Cs4(HSeO4)2(H3AsO4)(SeO4) (P21): theory against experiment

### Density
| source | value | notes |
|---|---|---|
| r2SCAN | 3.73 g/cm³ | calculated |
| experiment | 3.78 g/cm³ | calculated from unit cell, X-ray |
| experiment | 3.782 g/cm³ | directly measured |